Formula & Space group & System & Functional & Remark & Result \\
\hline
RuPt5 & C2/m & - & DFT-LDA & - & density of electronic states g(E) within roughly 0.2 eV on either side of the Fermi level 1.389 states/eV per atom \\
Cu2SnTe3 & Imm2 & +1% biaxial strain in the (010) plane & AM05 & - & density of electronic states g(E) within roughly 0.2 eV on either side of the Fermi level 0.145 states/eV per atom \\
trigonal LiAgCu & #156 & - & AM05 & - & density of electronic states g(E) within roughly 0.2 eV on either side of the Fermi level 0.293 states/eV per atom; Fermi-surface average of v_F 10.19 10⁵ m/s \\
trigonal GeSnS3Te & #156 & -0.5% biaxial strain in the (0001) plane & HSE06+D3(BJ) & - & density of electronic states g(E) within roughly 0.2 eV on either side of the Fermi level 0.205 states/eV per atom; energy difference ΔE with respect to the unstrained lattice 0.387 meV per atom; mean in-plane normal stress in the tension-positive convention -0.658 GPa \\
hexagonal Ti3IrGa5 & #189 & on the lattice of Zr3IrGa5 & r²SCAN+SOC & - & density of electronic states g(E) within roughly 0.2 eV on either side of the Fermi level 0.608 states/eV per atom \\
rhombohedral MgSn4Se5 & #166 & +1% biaxial strain in the (0001) plane, other dimensions held & r2SCAN meta-GGA & - & density of electronic states g(E) within roughly 0.2 eV on either side of the Fermi level 0.016 states/eV per atom; energy difference ΔE with respect to the unstrained lattice 1.950 meV per atom; mean in-plane normal stress in the tension-positive convention 1.184 GPa \\
trigonal Pb2SSe2Te & #156 & - & rVV10 & - & density of electronic states g(E) within roughly 0.2 eV on either side of the Fermi level 0.263 states/eV per atom \\
tetragonal LaNiZnGa2 & #119 & - & LAK & - & density of electronic states g(E) within roughly 0.2 eV on either side of the Fermi level 0.680 states/eV per atom \\
orthorhombic ScMo5 & #65 & - & DFT (PBEsol) & - & density of electronic states g(E) within roughly 0.2 eV on either side of the Fermi level 0.592 states/eV per atom; Hill shear modulus 98.79 GPa; Hill Young's modulus E_H 257.8 GPa; free-carrier plasma energy averaged over all directions 5.863 eV; direction-averaged ρλ 9.309 10⁻¹⁶ Ω m²; Poisson's ratio from the Hill-averaged bulk and shear moduli 0.304 \\
tetragonal HfIr & #123 & - & r²SCAN-L & - & density of electronic states g(E) within roughly 0.2 eV on either side of the Fermi level 0.767 states/eV per atom; Fermi-surface average of v_F 4.779 10⁵ m/s \\
trigonal TiZrSe3Te & #156 & - & rVV10 & - & density of electronic states g(E) within roughly 0.2 eV on either side of the Fermi level 0.404 states/eV per atom; Hill shear modulus 19.88 GPa; Hill Young's modulus E_H 49.83 GPa; C11 83.83 GPa; C12 20.10 GPa; C13 16.69 GPa \\
Y2ScInO & P4/mmm & - & optB88-vdW & - & density of electronic states g(E) within roughly 0.2 eV on either side of the Fermi level 0.705 states/eV per atom \\
BaCd2 & Fd-3m & - & DFT-LDA & - & density of electronic states g(E) within roughly 0.2 eV on either side of the Fermi level 0.991 states/eV per atom \\
CuHfSn & P63mc & - & TM & - & density of electronic states g(E) within roughly 0.2 eV on either side of the Fermi level 0.359 states/eV per atom \\
orthorhombic NbZrTa2N4 & #25 & on the lattice of HfZrTa2N4 & r²SCAN+rVV10 & - & density of electronic states g(E) within roughly 0.2 eV on either side of the Fermi level 0.321 states/eV per atom \\
Al4BSb5 & R3m & - & r2SCAN meta-GGA & - & density of electronic states g(E) within roughly 0.2 eV on either side of the Fermi level 0.032 states/eV per atom \\
Zr3N2 & R-3m & at 1.5 GPa & AM05 & doubtful: the average over energy may be far from the value at the Fermi level itself, and can even change the other way & density of electronic states g(E) within roughly 0.2 eV on either side of the Fermi level 0.552 states/eV per atom \\
trigonal Pt2SSe2Te & #156 & - & rev-vdW-DF2 & - & density of electronic states g(E) within roughly 0.2 eV on either side of the Fermi level 0.225 states/eV per atom \\
hexagonal Zr4GaZnC2 & #187 & - & DFT (PBEsol) & - & density of electronic states g(E) within roughly 0.2 eV on either side of the Fermi level 0.628 states/eV per atom; Hill shear modulus 36.51 GPa; Hill Young's modulus E_H 99.83 GPa; C11 247.9 GPa; C12 93.62 GPa; C13 64.43 GPa \\
hexagonal SrIn5 & #191 & - & rev-vdW-DF2 & - & density of electronic states g(E) within roughly 0.2 eV on either side of the Fermi level 0.495 states/eV per atom \\
monoclinic InGaPSb & #11 & - & optB86b-vdW & - & density of electronic states g(E) within roughly 0.2 eV on either side of the Fermi level 0.342 states/eV per atom \\
MoNi4 & I4/m & - & TM & - & density of electronic states g(E) within roughly 0.2 eV on either side of the Fermi level 1.038 states/eV per atom \\
tetragonal Cu3AlS4 & #121 & +2.25% uniaxial strain along [001] & vdW-DF3-opt2 & - & density of electronic states g(E) within roughly 0.2 eV on either side of the Fermi level 0.679 states/eV per atom \\
tetragonal Y4Ru3In & #123 & - & HSE12s & - & density of electronic states g(E) within roughly 0.2 eV on either side of the Fermi level 0.442 states/eV per atom \\
hexagonal molybdenum mononitride (MoN) & #194 & +2.4% biaxial strain in the (10-10) plane & r2SCAN meta-GGA & - & density of electronic states g(E) within roughly 0.2 eV on either side of the Fermi level 0.376 states/eV per atom; energy difference ΔE with respect to the unstrained lattice 26.97 meV per atom; mean in-plane normal stress in the tension-positive convention 17.34 GPa \\
rhombohedral MoGeO2 & #166 & - & HSE06 hybrid DFT & doubtful & density of electronic states g(E) within roughly 0.2 eV on either side of the Fermi level 0.273 states/eV per atom \\
hexagonal Mo4Al3 & #191 & on the lattice of Nb4Al3 & r²SCAN+SOC & doubtful: the average over energy may be far from the value at the Fermi level itself, and can even change the other way & density of electronic states g(E) within roughly 0.2 eV on either side of the Fermi level 0.687 states/eV per atom \\
tetragonal VTaNb & #107 & - & AM05 & - & density of electronic states g(E) within roughly 0.2 eV on either side of the Fermi level 1.497 states/eV per atom; Fermi-surface average of v_F 4.077 10⁵ m/s \\
tetragonal Hf3ZnAl2 & #123 & - & AM05 & - & density of electronic states g(E) within roughly 0.2 eV on either side of the Fermi level 0.809 states/eV per atom \\
tetragonal BaPdGe3 & #107 & at 2 GPa & SCAN & - & density of electronic states g(E) within roughly 0.2 eV on either side of the Fermi level 0.358 states/eV per atom \\
NbRuRhGa & F-43m & - & r2SCAN meta-GGA & - & density of electronic states g(E) within roughly 0.2 eV on either side of the Fermi level 1.039 states/eV per atom; Fermi-surface average of v_F 2.326 10⁵ m/s \\
orthorhombic BAl2P3 & #71 & - & MS0 & - & density of electronic states g(E) within roughly 0.2 eV on either side of the Fermi level 0.341 states/eV per atom \\